PBE+D3(BJ) run on ordered W0.25Mo0.75S2 (Pmm2), neutral vacant molybdenum site (Va_{Mo}) (site 1 of 3), 24-site supercell (remark: doubtful: the moment doesn't fit the electron count, so bands are partly filled on this k-mesh) finished: net spin moment of the cell = 1.813 μB, largest spin moment on one atom = 0.237 μB
SCAN run on Mg2GeO4 (P-3m1), substitutional nitrogen on the oxygen site (N_{O}) (site 1 of 2), 1 in every 16 substituted finished: net spin moment of the cell = 1 μB, largest spin moment on one atom = 0.536 μB